First-principles data

According to HSE06+D3(BJ), a sheet of InGa5Te4S2 (space group Cm) (2 layers) (remark: doubtful) has a conduction band minimum below the vacuum level of 3.7 eV.
At the vdW-DF2 level, Fe(Ir) (next to 8 Ir and 4 Rh) in VIr6Rh (space group P4/mmm, tetragonal) (1 of 24 replaced) shows an electronic density of states near the Fermi level (within about 0.4 eV) of 0.963 states/eV per atom, a degree of spin polarisation around EF of -2.37 %, a total spin moment per cell of 2.559 μB and a largest single-site spin moment (m_max) of 2.316 μB.
At the HSE12s level, S(Te) in Sc4CuTe (space group P21/m, monoclinic) (1 of 4 replaced) shows an electronic density of states near the Fermi level (within about 0.4 eV) of 0.703 states/eV per atom.
According to r²SCAN+SOC, Cd(Ag) in Mg4PdAg2 (space group R-3m, rhombohedral) (1 of 8 replaced) has a substitutional energy of 0.1 eV.
According to r2SCAN, a neutral Ti vacancy in Ti2FeCoSb2 (space group I-42d) (24-atom cell) (remark: doubtful) has an electronic density of states near the Fermi level (within about 0.4 eV) of 0.409 states/eV per atom, a degree of spin polarisation around EF of -45.69 %, a total spin moment per cell of 7.517 μB and a largest single-site spin moment (m_max) of 2.679 μB.
According to LDA, CsZnInP2 (space group C2/m, monoclinic) (remark: doubtful: it includes the strain energy of another functional's geometry) has a heat of formation of -0.3 eV atom⁻¹.
According to HSE06, a neutral Co vacancy in MoIr2Co (space group Amm2) (32-atom cell, from the pure elements) (remark: doubtful: it includes the strain energy of another functional's geometry) has a ΔEf of 2.2 eV.
According to r2SCAN, a (1 0 0)-oriented Mn2FeCo surface (space group I-4m2, tetragonal) (slab thickness = 5.2 Å) has an electronic density of states near the Fermi level (within about 0.2 eV) of 0.610 states/eV per atom, a degree of spin polarisation around EF of -42.85 % and a largest single-site spin moment (m_max) of 3.845 μB.
At the r2SCAN level, Zr4ZnInC2 (space group Amm2) shows a lattice constant a of 14.73 angstrom, a b lattice parameter of 3.338 angstrom, a unit cell dimension c of 5.784 angstrom, a ρ of 6.647 g/cm^3, a mean nearest-neighbour (NN) spacing of 2.498 angstrom and a mean nearest-neighbour (NN) distance of indium for a coordination number of 12 of 3.260 angstrom.
According to r2SCAN, Ti substituting for Sn in rock-salt SnTe (space group Fm-3m) (1 in 16) has a substitutional energy of -0.1 eV.
At the BEEF-vdW level, LuH2Br (space group R-3m) shows a lowest zone-centre optic mode frequency (negative when imaginary) of 39.43 cm-1.
At the PBEsol level, vanadium incorporated on the Mo sublattice in molybdenum diphosphide (space group Cmc21, orthorhombic) (1 of 12 replaced) shows a substitutional energy of -0.1 eV.
According to r2SCAN, Sr4Ca2Pt3Li3 (space group P1, triclinic) has a heat of formation of -0.5 eV atom⁻¹.
At the SevenNet-l3i5 (machine-learned potential) level, v(Rh)^{0} in Ca2RhPt3 (space group R-3m, rhombohedral) (24-atom supercell, elemental reference states) shows a ΔEf of 0.9 eV.
According to SCAN+rVV10, MnFe2Pt2Ni5 (space group P4mm, tetragonal) (remark: doubtful: it relaxed to a cell whose proportions differ from the given one's by over 8%) has an electronic density of states near the Fermi level (within about 0.4 eV) of 0.808 states/eV per atom, a degree of spin polarisation around EF of -54.99 % and a largest single-site spin moment (m_max) of 3.730 μB.
At the PET-OMAD-S (machine-learned potential) level, CaZn2Sn2 (space group I4/mmm, tetragonal) shows a lowest zone-centre optic mode frequency (negative when imaginary) of 55.01 cm-1.